Computed values

At the HSE level, O on C's site next to a vacancy of C in 4H-SiC in P63mc (4H polytype, charge -1, spin 1/2, on the hexagonal site of C and the quasi-cubic site of C, about Cs symmetry, nucleus: Si with 3 C at 1.90 to 1.97 Å and 1 Si at 2.42 Å, 2.42 Å from the atom with the most spin, mean of 2 alike) shows a Voronoi spin population of the atom of 0.114 electrons, an integrated s spin density inside the atomic PAW sphere of 0.011 electrons, an integrated p spin density inside the atomic PAW sphere of 0.025 electrons and a d-orbital spin population in the atom's PAW sphere of 0.007 electrons.
At the DD-PBE0 on HSE06 geometries level, B on Si's site next to interstitial Cr in diamond cubic Si in Fd-3m (charge 0, spin 5/2, about C3v symmetry, nucleus: Si with 4 Si at 2.35 to 2.36 Å, 4.61 Å from the atom with the most spin, mean of 3 alike) shows a Voronoi spin population of the atom of 0.012 electrons.
At the PBEsol on HSE06 geometries level, substitutional magnesium on the silicon site complexed with substitutional nitrogen on the oxygen site in α-quartz SiO2 (charge 0, spin 1/2, about C1 symmetry, nucleus: Si with 3 O at 1.59 to 1.62 Å and 1 N at 1.79 Å, 1.79 Å from the atom with the most spin) shows a Voronoi spin population of the atom of 0.015 electrons.
According to DD-PBE0 on HSE06 geometries, a missing silicon atom complexed with a hydrogen interstitial defect in Si2N2O in Cmc2_1 (charge -2, spin 1/2, about C1 symmetry, nucleus: Si with 1 O at 1.63 Å and 3 N at 1.70 to 1.75 Å, 1.7 Å from the atom with the most spin) has a Voronoi spin population of the atom of 0.016 electrons.
At the HSE level, Ge on Hf's site in HfSiO4 in I41/amd (charge -1, spin 1/2, about C2v symmetry, nucleus: Ge with 6 O at 2.07 to 2.20 Å, part of the defect and with the most spin) (remark: this charge is never the stable one) shows a Voronoi spin population of the atom of 0.460 electrons, an integrated s spin density inside the atomic PAW sphere of 0.444 electrons and an integrated p spin density inside the atomic PAW sphere of 0.034 electrons.
According to DD-PBE0 on HSE06 geometries, substitutional boron on the silicon site in beta-Si3N4 (charge 0, spin 1/2, about Cs symmetry, nucleus: Si with 4 N at 1.73 to 1.76 Å, 3.25 Å from the atom with the most spin, mean of 2 alike) has a Voronoi spin population of the atom of 0.000 electrons.
At the HSE level, a germanium–silicon divacancy in zinc-blende SiGe (an ordered alloy, charge -3, spin 1/2, about C1 symmetry, nucleus: Ge with 3 Si at 2.43 to 2.45 Å, 3.3 Å from the atom with the most spin) (remark: sensitive to the k-mesh) shows a Voronoi spin population of the atom of 0.043 electrons, an integrated s spin density inside the atomic PAW sphere of 0.012 electrons, an integrated p spin density inside the atomic PAW sphere of 0.011 electrons and a d-orbital spin population in the atom's PAW sphere of 0.003 electrons.
At the r2SCAN on HSE06 geometries level, substitutional nitrogen on the oxygen site complexed with a missing oxygen atom in m-HfO2 (charge 0, spin 1/2, on the O site with 4 Hf at a mean 2.20 Å and the O site with 3 Hf at a mean 2.08 Å, about C1 symmetry, nucleus: Hf with 5 O at 2.07 to 2.17 Å and 1 N at 2.12 Å, 4.1 Å from the atom with the most spin) shows a Voronoi spin population of the atom of 0.170 electrons.